Simulation summary

monoclinic Mg2Zn2Se3Te [C2, no. 5] by r2SCAN -> transverse speed of sound in a polycrystal 2.210 km/s, elastic Debye temperature 248.7 K
rhombohedral Ga2Al3P3Sb2 [R3m, no. 160] by PBEsol -> volume 23.5 Å³ per atom
hexagonal HfVP [P-62m, no. 189] by r2SCAN -> density of states within about 0.2 eV of the Fermi level 0.315 states/eV per atom, spin polarisation near the Fermi level -27.70 %, largest spin moment on one atom 1.296 μB
tetragonal RbNaCdSe2 [I-4m2, no. 119] by PBEsol on HSE06 bands + SOC -> electron mobility at 300 K (mean over directions) 132.2 cm²/(V s), electron mobility at 300 K (in the basal plane) 136.3 cm²/(V s), electron mobility at 300 K (along c) 123.9 cm²/(V s)
monoclinic GaAlS3 [Cc, no. 9], +1.5% [001] uniaxial strain by r2SCAN -> lattice constant a 11.31 Å, lattice constant b 6.450 Å, lattice constant c 7.145 Å, density 2.897 g/cm³, mean distance to the nearest neighbour 2.234 Å, shortest distance from S to its first shell of neighbours 2.185 Å
tetragonal lithium orthovanadate (Li3VO4) [I-42m, no. 121] by GAM -> formation energy -2.07 eV per atom
tetragonal Mg2Pd [I4/mmm, no. 139] by r2SCAN+SOC -> volume 17.7 Å³ per atom
tetragonal tin ditelluride (SnTe2) [I4/mmm, no. 139] by MACE-MPA-0 (machine-learned potential) (remark: doubtful: it includes the strain energy of another functional's geometry) -> formation energy -0.15 eV per atom
trigonal VMoSe3Te [P3m1, no. 156] by r2SCAN+D3(BJ) -> density 6.561 g/cm³, mean distance to the nearest neighbour 2.544 Å, lattice constant a 3.382 Å, lattice constant c 13.06 Å, mean distance from the V site to its 6 nearest neighbours 2.502 Å
rhombohedral ordered Sn0.4Ge0.2Si0.4 [R-3m, no. 166], (0001)-plane biaxial strain: +1.6% by HSE06 -> energy relative to the unstrained cell 5.719 meV/atom, mean in-plane stress, positive in tension 2.147 GPa
Al4AsBi3 [Pmm2] by HSE06 -> calculated smallest direct gap 0.473 eV, hole mass (harmonic mean over directions) 0.274 m_e
monoclinic In2Hf2O7 [C2/m, no. 12] by LDA (remark: doubtful: it includes the strain energy of another functional's geometry) -> formation energy -2.76 eV per atom
indium phosphide (InP) by PBEsol+D3 -> calculated band gap 0.49 eV [experiment: band gap = 1.35 eV (300 K)]
orthorhombic Mg2CdSe2Te [Cmc2_1, no. 36], -3% [100] uniaxial strain, lateral dimensions fixed by PBEsol -> calculated band gap 1.77 eV
cubic CdAuSn [F-43m, no. 216], in the AgAuSn lattice by revTPSS -> density of states within about 0.2 eV of the Fermi level 0.290 states/eV per atom, mean Fermi velocity 11.75 10⁵ m/s
CuAu-I ordered In0.5Ga0.5As [P-4m2, no. 115], +3% [001] uniaxial strain by PET-OMat-S+D3(BJ) (machine-learned potential) -> energy relative to the unstrained cell 4.142 meV/atom, uniaxial stress, positive in tension 1.771 GPa